Nb2 S4 Se1 Te3 W2 (#6) / rVV10 / volume 22.6 Å³ per atom
Ge2 Mo2 Ta1 Ti1 (#99) / SevenNet-0 (machine-learned potential) / volume 16.5 Å³ per atom
Ga4PAs2Sb (P-4m2) / PBEsol / volume 23.4 Å³ per atom
Ba2 F1 O3 Y1 (#129) / HSEsol / volume 18.0 Å³ per atom
Br1 Cl2 I1 N2 (#2) / PET-OMat-S+D3(BJ) (machine-learned potential) / volume 29.9 Å³ per atom
Mg2 P1 Sb3 Si2 (#5) / mBEEF / volume 27.4 Å³ per atom
As1 Cu1 Sn1 Te1 (#160) / r2SCAN / volume 27.2 Å³ per atom
Cu1 Nb1 Ru1 Ta1 (#10) / HSE06 / volume 15.3 Å³ per atom